Compound  Space group  System  Method  Remark  Result  measured
HfZrTi₂S₈  P2/m, no. 10  -  PBE+D3(BJ)  -  unit-cell parameter a 6.059 angstrom; unit-cell parameter b 3.504 angstrom; c 11.25 angstrom; conventional unit-cell parameter β 90.02 degrees  -
Ga₂Al₂SiO₈(001) slab  C2/m, no. 12  14.9 Å thick  MACE-MPA-0+D3(BJ) (machine-learned potential)  -  surface energy 1.7 J/m^2  -
HfSnS₂Se₂  P2/m, no. 10  -  SevenNet-0+D3(BJ) (machine-learned potential)  -  formation energy per atom -1.0 eV/atom  -
CaIrS₃  Cmcm, no. 63  -  SevenNet-l3i5 (machine-learned potential)  -  atomic volume 19 Å3/atom  -
ordered Cd₀.₂Zn₀.₈Se(112̄0) slab  R3m, no. 160  6.1 Å thick  PBEsol  -  ionization potential (IP) 5.7 eV  -
W  Im-3m  (111) surface, 3.6 Å film  LDA  -  vacuum work function 4.5 eV  work function 4.37 eV (bcc, single crystal, (111) face)
CaAsP₂  C2/m, no. 12  -  r2SCAN  -  computed band gap 0.0 eV  -
CoCuAl  I4mm  (110) surface, 4.0 Å film  r2SCAN  -  magnetic moment per atom 0.5 μB per atom  -
3R-LaCuO₂  -  neutral O vacancy (VO), -1.5% biaxial epitaxial strain on (0001) (ordered-phase indexing), 28-atom simulation cell  r2SCAN  -  computed max. energy gap near E_F 1.687 eV; computed energy gap between occupied and unoccupied states 1.687 eV  -
Fe₂CoO₃(001) slab  I4/mmm, no. 139  19.0 Å thick  PBE  doubtful: it includes the strain energy of another functional's geometry  surface energy 0.5 J/m^2  -
ordered Hf₀.₅Ti₀.₅Si(010) slab  Pmc2₁, no. 26  10.3 Å thick  PBE  -  N(E) within ~0.2 eV of E_F 0.708 states/eV per atom  -
Hf₃TiCN₃  P4mm, no. 99  -  PET-OMAD-S (machine-learned potential)  -  bulk modulus B 248 GPa  -
Co9Ag2Cu  Pm  -  PBE  -  computed band gap 0.0 eV  -
Mo₃S₄SeTe  Cm, no. 8  2D slab, 1 ML  r2SCAN+D3(BJ)  -  mean nearest-neighbour distance 2.445 angstrom; distance between the outermost atomic planes 3.694 angstrom; unit-cell parameter a 3.253 angstrom; unit-cell parameter b 16.79 angstrom  -
LaY3O6  P3m1  -  r2SCAN+D3(BJ)-ATM  -  computed max. energy gap near E_F 4.506 eV; computed energy gap between occupied and unoccupied states 4.506 eV  -
CdBiS2Br  C2/m  (100) surface, 13.2 Å film  HSE03  -  computed lowest direct band-gap energy E_dir 1.442 eV  -